Computed values

1. wurtzite ZnO in P63mc, Se on O's site, charge +1, spin 1/2, about C1 symmetry, nucleus: O with 4 Zn at 1.95 to 1.99 Å, 3.27 Å from the atom with the most spin: HSE06 a_iso(¹⁷O) -13.2 MHz, ¹⁷O anisotropic HFCC A_aniso (A∥ = A_iso + 2A_aniso) -11.1 MHz, oxygen-17 quadrupole coupling constant (QCC) 0.74 MHz, quadrupolar asymmetry parameter ηQ 0.76, net spin within the atom's Voronoi cell 0.066 electrons, s-projected spin magnetization within the atom's PAW sphere 0.002 electrons
2. gas-phase dissociation Ru(CO)4(thf)⁺ → Ru(CO)3(thf)⁺ + CO, thf: tetrahydrofuran: ωB97M-V//ωB97X-D3(BJ) (remark: not checked against measurements; far from the other functionals) reaction energy for dissociation at 0 K 0.89 eV
3. Si(111) slab with a single H atom adsorbed on every top-layer atom, band of the antisymmetric Mo-O stretch of O bonded to Mo (one mode per cell) at the reacting site after the step Si-H* + MoO2Cl2 → Si-MoO2Cl* + HCl, computational cell 1.2 nm² in area: PBEsol (remark: the product may have lower forms) vibrational frequency in the harmonic approximation 963 1/cm
4. B2 NiAl in Pm-3m, Y on Al's site: r2SCAN (remark: not checked against measurements) Ω_rel 14.8 Å^3, biaxial strain coefficient of the formation energy, (001) plane, tensile strain positive -117 meV/%, strain coefficient of the formation energy for uniaxial stress along [100], tension positive -36 meV/%
5. gaseous B(SH)3, name: tris(sulfanyl)borane: ωB97M-V//ωB97X-D3(BJ) E(cation, optimized) − E(cation, neutral geometry) -0.17 eV
6. gaseous Ir(nbd)(C5H5), from the crystal with space group C2/c, 8 formula units per primitive cell, hypothetical packing copied from the Co analogue, an ordered model of a disordered crystal: rev-vdW-DF2 dipole moment μ 0.27 D, average Ir–C bond length 2.201 angstrom
7. β-Si3N4(0001) bearing 6.0 NH2 groups and 6.0 NH groups per nm², reaction N-H* + InMe3 → N-InMe2* + CH4 (first ligand exchange), slab model with a 1.50 nm² lateral cell: transition-state theory on r2SCAN+rVV10 (remark: this method missed its lab check on barriers) log₁₀ of the rate of crossing the barrier from the gas, per free site, in s⁻¹, at p = 1 Torr and T = 200 °C -2.8, log₁₀ of the rate of crossing the barrier from the gas, per free site, in s⁻¹, at p = 1 Torr and T = 300 °C -2.4, log₁₀ of the rate of crossing the barrier from the gas, per free site, in s⁻¹, at p = 1 Torr and T = 400 °C -2.1, base-10 logarithm of the rate constant (s⁻¹) at 100 °C, with the adsorbed state as the initial state -3.4, base-10 logarithm of the rate constant (s⁻¹) at 200 °C, with the adsorbed state as the initial state 0.0, base-10 logarithm of the rate constant (s⁻¹) at 300 °C, with the adsorbed state as the initial state 2.3
8. model native oxide of Cu: Cu2O(100), bridging OH coverage 5.6 per nm², reaction Hf(NMe2)4 → Hf(NMe2)3* + NMe2* (Hf(NMe2)4 = tetrakis(dimethylamido)hafnium) at a full inhibitor layer of bis(dimethylamino)dimethylsilane (bound by SiMe2(NMe2)2 + H* → SiC4H12N* + C2H7N; 1.4 per nm²), less one molecule per cell,, 1.43 nm² supercell, gas pressure 10 Pa: transition-state theory on optB88-vdW//r2SCAN+rVV10 (remark: not checked against measurements; from a constrained structure, not a true saddle; in the adsorbed product the ligand only bridges to the surface; the product can fall back, so it assumes a further step that takes 1 s; with estimated vibrations) base-10 logarithm of the per-site net rate in s⁻¹ at 150 °C, assuming no competing reactions -1.8, base-10 logarithm of the per-site net rate in s⁻¹ at 250 °C, assuming no competing reactions -4.9, base-10 logarithm of the per-site net rate in s⁻¹ at 350 °C, assuming no competing reactions -7.0